Compound, Space group, Functional, Density of states at the Fermi energy [per eV per atom]
NiPdZn2, P4/mmm, r2SCAN, 0.29